First-principles data

GGA-PBEsol run on LuS2 in C2/m finished: shear modulus (Hill average) = 35.37 GPa, Young's modulus (Hill average) = 92.52 GPa, Poisson's ratio (Hill average) = 0.308, longitudinal speed of sound in a polycrystal = 4.484 km/s, transverse speed of sound in a polycrystal = 2.363 km/s
PET-OMat-S (machine-learned potential) run on Cr4Mg in I4/m, No. 87, cell parameters taken from Cr4Al finished: shear modulus (Hill average) = 62.39 GPa, Young's modulus (Hill average) = 170.4 GPa, elastic constant C11 = 284.6 GPa, elastic constant C12 = 178.2 GPa, elastic constant C13 = 158.4 GPa, elastic constant C33 = 340.9 GPa